Q: What does SevenNet-l3i5 (machine-learned potential) give for the Ge(i)× defect in TiGeSb (P4/nmm, No. 129) (vs. pure elements, 24 atoms/cell)?
A: The E_f is 2.92 eV.